Compound & Space group & Case & Functional & Remark & Result & experiment \\
\hline
Mg₂CdZn₃Te₆ & P3m1 & - & r2SCAN meta-GGA & - & frequency of the lowest Γ-point optical mode (negative values denote imaginary frequencies) 20.51 cm⁻¹; average ε∞ 6.637; orientationally averaged refractive index in the long-wavelength limit 2.576 & - \\
PdNiGe & P4/nmm & -0.5% uniaxial strain along [001] & SevenNet-l3i5 (machine-learned potential) & - & volume 13.9 A^3/atom & - \\
La₄Au₃Li & P4/mmm & - & DFT (PBEsol) & - & theoretical density 9.054 g/cm^3; average nearest-neighbor distance 3.186 Å; a-axis lattice constant 3.779 Å; cell length c 14.82 Å; La-site bond length averaged over the 14 nearest neighbours 3.468 Å & - \\
Ta2WMoP4 & Amm2 & - & PET-OMat-S (machine-learned potential) & without LO-TO splitting & top zone-centre optical mode 417 cm⁻¹ & - \\
HfZrMg10 & C2/m & - & SCAN+rVV10 & - & DOS near EF (about ±0.4 eV) 0.624 states/eV per atom; ΔH_mix relative to HfMg₅ (Cmmm) and ZrMg₅ (Cmmm) 0.726 meV/atom & - \\
Rb4HFBr2 & P2/m & - & HSE06 hybrid DFT & - & bulk elastic modulus 14 GPa & - \\
cobalt digermanide & C2/m & - & DFT (PBEsol) & - & ΔHf -0.20 eV atom⁻¹ & - \\
Sn₄S₆TeSe & P1 & - & SevenNet-l3i5+D3(BJ) (machine-learned potential) & - & ΔHf -0.45 eV atom⁻¹ & - \\
AgHSe & Aem2 & - & r2SCAN+D3(BJ) & - & calculated direct gap Eg,dir 1.913 eV & - \\
AuAlS₂ & P4₂/m & - & MACE-MPA-0+D3(BJ) (machine-learned potential) & - & frequency of the lowest Γ-point optical mode (negative values denote imaginary frequencies) 48.54 cm⁻¹ & - \\
HfTi2Ag3 & P4/mmm & - & HSE06 hybrid DFT & - & volume 17.8 A^3/atom & - \\
RaInO6I & P312 & - & r2SCAN meta-GGA & - & ΔHf -1.52 eV atom⁻¹ & - \\
ZnNi₂In & P6₃/mmc & - & HSE06 hybrid DFT & - & calculated energy gap 0.00 eV & - \\
SnBr2 & C2/m & at 4 GPa & rVV10 & without LO-TO splitting & top zone-centre optical mode 164 cm⁻¹ & - \\
cubic perovskite barium metasilicate & Pm3̄m & - & SCAN & - & average electron effective mass 0.25 mₑ & - \\
LaY4LiS8 & I-4 & - & HSE06 hybrid DFT & doubtful: the cell and its end members may not have kept one structure & ΔH_mix relative to La₅LiS₈ (I4̄) and Y₅LiS₈ (I4̄) 11.72 meV/atom & - \\
gallium arsenate & C222₁ & - & DFT (PBEsol) & - & ΔHf -1.52 eV atom⁻¹ & GaAsO4 (P3121): formation enthalpy = -240.6 kcal/mol, or -1.739 eV/atom (298 K) \\
MgInAlO4 & R3m & - & DFT (PBEsol) & - & bulk elastic modulus 166 GPa & - \\
cubic antiperovskite Li₃OI & - & - & HSE06 hybrid DFT & - & calculated direct gap Eg,dir 5.351 eV & - \\
Co₂HfGa & P4/mmm & - & vdW-DF3-opt2 & - & DOS near EF (about ±0.4 eV) 0.751 states/eV per atom & - \\
Pt2NiGe & Fmmm & - & r2SCAN meta-GGA & doubtful: the average over energy may be far from the value at the Fermi level itself, and can even change the other way & DOS near EF (about ±0.2 eV) 0.377 states/eV per atom & - \\
ScInAl2N4 & P2/m & at 2 GPa & DFT (PBEsol) & - & volume 10.0 A^3/atom & - \\
CaBeSbH & P3m1 & - & DD-r2SCANH & - & calculated energy gap 1.98 eV & - \\
Cu₅In & C2/m & -1.5% biaxial strain parallel to (001) & DFT (PBEsol) & - & volume 12.6 A^3/atom & - \\
RhCu2Al3 & P-3m1 & - & r2SCAN meta-GGA & - & a-axis lattice constant 4.185 Å; cell length c 5.159 Å; theoretical density 6.599 g/cm^3; average nearest-neighbor distance 2.550 Å & - \\
Rb2KZrOF5 & I4mm & - & AM05 & - & volume 19.7 A^3/atom & - \\
HfTa₂N & P4/nmm & under an applied pressure of 4 GPa & DFT (PBEsol) & - & frequency of the lowest Γ-point optical mode (negative values denote imaginary frequencies) 72.48 cm⁻¹ & - \\
PdPt₅Ag₂ & Immm & +1.6% strain applied along the [001] axis & r2SCAN meta-GGA & - & DOS near EF (about ±0.2 eV) 0.858 states/eV per atom; E(ε) − E(0) 1.807 meV/atom; longitudinal stress in uniaxial tension (+) or compression (−) 2.300 GPa & - \\
Ga₂Al₅As₂Sb₅ & R3m & +2.4% [0001] uniaxial strain, lateral dimensions fixed & HSE06 hybrid DFT & - & calculated energy gap 0.89 eV & - \\
TiTa₂W₅ & I4/mmm & - & EAM (force field) & - & volume 16.5 A^3/atom & - \\
α-vanadium pentoxide & - & +3% biaxial strain parallel to (100) & r2SCAN meta-GGA & - & frequency of the lowest Γ-point optical mode (negative values denote imaginary frequencies) 69.86 cm⁻¹; average ε∞ 4.812; orientationally averaged refractive index in the long-wavelength limit 2.194 & unstrained V2O5 (Pmmn): electronic permittivity = 4, refractive index = 2.42 \\
BaSr₂Bi₂ & P3̄m1 & lattice fixed to that of BaSr₂Sb₂ & DFT (PBEsol) & - & frequency of the lowest Γ-point optical mode (negative values denote imaginary frequencies) 54.89 cm⁻¹ & - \\